Computed values

According to GLLB-SC, O<sub>3</sub>ScY (P6<sub>3</sub>/mmc) (+1.6% axial strain along [1-100] at fixed cross-section) has a theoretical minimum direct energy gap of 6.281 eV. According to PBE0, Cd<sub>3</sub>Mg<sub>3</sub>P<sub>4</sub> (P-42m) has a theoretical minimum direct energy gap of 1.939 eV. At the HSE06@PBE level, GeO<sub>2</sub>Sn (P4mm) shows a theoretical minimum direct energy gap of 2.608 eV. According to GW (G0W0 from PBE), GeO<sub>8</sub>SnTi<sub>2</sub> (P3) has a theoretical minimum direct energy gap of 6.011 eV.